First-principles data

Compound & Space group & Case & Functional & Result & expt. \\
\hline
AgSnZnMnSe$_4$ & C2 & - & PBEsol & lattice parameter a 8.264 Å; b-axis lattice constant 11.98 Å; cell length c 5.844 Å; D$_{calc}$ 5.378 g/cm3; average nearest-neighbour interatomic distance 2.507 Å; mean bond length at the Ag site for 4-fold coordination 2.600 Å & - \\
Be2SSe & P-4m2 & P substituting for S, 1 in 16 & HSE06 & lattice parameter a 3.548 Å; cell length c 4.979 Å; average of the 4 shortest interatomic distances from the doping site 2.179 Å; atomic volume change ΔΩ/Ω$_0$ 0.275 % & - \\
HfTiMoCo & F-43m & - & PBEsol & lowest Γ-point phonon frequency excluding acoustic modes (imaginary reported as negative) 179.0 1/cm & - \\
In$_3$Se$_2$S$_2$ & Imma & - & rMS-RPBEl & V/N 26.6 Å^3/atom & - \\
Mg$_3$LaAl$_8$ & P3 & $\mathrm{Mg_{Al}}$[0] (site 1 of 4), cell size N$_{atoms}$ = 36 & r2SCAN & average displacement of first-nearest-neighbor atoms away from the defect site 0.053 Å; largest displacement of a host atom 0.093 Å & - \\
LiScAuAl & F-43m & - & PET-OMat-S (machine-learned potential) & ΔH$_f$ -0.65 eV per atom & - \\
(110)-oriented Cs$_2$Pt$_3$Te$_4$ surface & Fmmm & 9.0-Å-thick slab & PBEsol & WF 4.17 eV & - \\
BaN3Cl & P21/m & (010) surface, 4.4 Å film & HSE06 & calculated direct gap E$_g$,dir 5.674 eV & - \\
MoTlOCl$_4$ & - & $\mathrm{P_{O}}$ in a sheet, substituted fraction x = 1/4 & r2SCAN & EA 5.72 eV & - \\
(111)-oriented CrRh$_3$ surface & Pm-3m & 6.5-Å-thick slab & r2SCAN+rVV10 & net magnetic moment μ 0.47 Bohr magnetons per atom & - \\
fluorite-type CoSi$_2$ & - & - & SCAN+rVV10 & near-Fermi-level density of states (DOS, window half-width ≈ 0.4 eV) 0.351 states/eV per atom & - \\
(11-20)-oriented ZnSe surface & R3m & 8.0-Å-thick slab & HSE06 & EA 3.30 eV & ZnSe (F-43m): electron affinity = 3.9 eV \\